First-principles data

tetragonal WSi2 (I4/mmm), (110) surface, 11.3 Å film by LDA -> work function 4.56 eV [experiment: WSi2 (I4/mmm): work function 4.62 eV]
VSe<sub>2</sub>, nanosheet, +1.6% in-plane biaxial strain by GGA-PBEsol -> work function 5.04 eV